At the r²SCANh level, LiBiHgAl2Te3 in Pmm2 shows a formation energy from the elements of -0.50 eV/atom.
According to r2SCAN, the (010) face of SbAs3O6 in P2_1 has a surface energy per unit area of 0.06 J m-2.
According to G0W0 with spin-orbit coupling, ZnGa4Sb4Te in P1 has a calculated bandgap of 0.81 eV.
At the r2SCAN level, NiRh3O6 in R3 shows a maximum atomic magnetic moment μ_max of 1.47 μB, a magnetic polarization J of 0.12 T, a modulus of the electron spin polarization P(EF) of 84 % and an energy change from FM to the most stable non-FM ordering of 18 meV per magnetic atom.
According to HSE06, Rb2CuVO4 in Pmn2_1 has a net spin moment of 0.00 μB per atom.
At the r2SCAN level, VW in Pm-3m shows a G of 60 GPa and a Young's modulus of 168 GPa.
At the AMSET without the carriers' screening of phonons (r²SCAN's bands fitted to HSE06's, with spin-orbit coupling) level, Mg3V2O8 in R-3m shows an AMSET electron drift mobility at T = 900 K of 0.0 cm²/Vs, an n-type PF_max at 900 K calculated with AMSET of 1.2 μW/(cm K²), a Seebeck coefficient calculated with AMSET at 900 K and an electron concentration of 10¹⁹ cm⁻³ of -676 uV/K, a peak n-type ZT at 900 K with an assumed lattice thermal conductivity of 0.11, a second-best-axis μn at 900 K computed with AMSET of 0.0 cm²/Vs and a polar optical phonon scattering rate of electrons in the pure crystal at 900 K of 868.4 per ps.
According to r2SCAN, ordered Sn3Sb0.5As3.5 in R-3 has a formation energy from the elements of -0.03 eV/atom.
According to r²SCAN+rVV10 with the gap of HSE06, with independent particles, SbOCl in P4/nmm has an optical constant k of the film at 193 nm of 2.07 and a Re(ñ) of the film at 193 nm of 2.85.
According to r²SCAN+U, TlFeO2 in Pnma has a maximum atomic magnetic moment μ_max of 3.68 μB, a magnetic polarization J of 0.00 T and an energy change from FM to the most stable non-FM ordering of -329.3 meV per magnetic atom.
At the r2SCAN level, BiTa3S6 in P-62m shows a density of 7.49 g/cm3, a signed distance to the hull of all other phases (positive above) of 30 meV/atom, an E_coh of 5.46 eV/atom and an electronic density of states at the Fermi level N(EF) of 0.06 per eV per atom.
According to r²SCAN+rVV10, K3Bi2InS6 in C2/m has a K0 of 47 GPa.
According to r2SCAN, ZnGa2ZrN4 in P3m1 has a formation energy from the elements of -0.87 eV/atom.
At the r²SCAN+rVV10 level, the (01-12) face of Ag3BiO3 in R3c shows a surface energy per unit area of 0.76 J m-2.
According to r²SCAN+U, AcNpO4 in R-3m (remark: the magnetic order is undecided) has a maximum atomic magnetic moment μ_max of 1.85 μB, a magnetic polarization J of 0.26 T and an energy change from FM to the most stable non-FM ordering of 0.0 meV per magnetic atom.
At the r2SCAN level, protoenstatite (MgSiO3) shows a K0 of 117 GPa. When MgSiO3 (Pbcn) is measured, the bulk modulus is 112 GPa (protoenstatite, 298 K, adiabatic).
According to r2SCAN, SiOSe in P2_1/c has a calculated minimum vertical gap between the valence and conduction bands of 3.86 eV.
According to r2SCAN, V2RhIr in Amm2 has an rms Fermi velocity of 3.93 10⁵ m/s.
According to r2SCAN, zircon-type TaBO4 (temperature: 300) has a κL along c at 300 K (r2SCAN-BTE) of 52.17 W/m-K.
According to r2SCAN, the (101) face of Nb5TcNi2B6 in Cm (spin polarization neglected) has a surface energy per unit area of 3.19 J m-2.
At the r²SCAN+rVV10 level, Li5Te4F in I-4 shows a net spin moment of 0.00 μB per atom.
At the r2SCAN level, PtGeO4 in P2/m shows a density of 9.06 g/cm3, a signed distance to the hull of all other phases (positive above) of 40 meV/atom and an E_coh of 4.63 eV/atom.
At the r²SCAN+rVV10 level, Ba3N2 in R-3c shows a K0 of 45 GPa.
According to r2SCAN, Dy3PbB in Pm-3m (remark: 4f levels left out) has a calculated bandgap of 0.00 eV.
At the r2SCAN level, the (01-12) face of TiTa3CoOs3Sb4 in R3m (spin polarization neglected) (remark: may be polar) shows a surface energy per unit area of 2.07 J m-2.
According to r²SCANh, In3Sn3RuSi2AsO8 in R3 has a calculated bandgap of 2.18 eV.
At the HSEsol level, Bi2ZrTiO7 in P4_1 shows a calculated bandgap of 3.84 eV.
According to DD-RSH-CAM with spin-orbit coupling, pyrargyrite Ag3SbS3 in R3c has a calculated energy by which the lowest direct gap exceeds the band gap with the DD-RSH-CAM functional of 0.59 eV.
According to strained cells' stresses (r²SCAN+rVV10), YAgTe2 in P-42_1m (temperature: 600, bands: hse06, carriers: holes, doping: 19) has a longitudinal (P-wave) modulus fed into AMSET of 78 GPa.
According to r2SCAN, ordered Hf0.5Zr0.5O2 in I-4m2 has a K0 of 190 GPa.
At the r2SCAN level, ZnHfF6 in R-3 shows a formation energy from the elements of -3.51 eV/atom.
According to r2SCAN, BaHfS3 in R-3 has a calculated bandgap of 2.91 eV.